First-principles data

1. In4AsP2N (space group P-42m): PBEsol excess enthalpy over a mechanical mixture of P-43m In4AsP3 and P-43m In4AsN3 49.07 meV/atom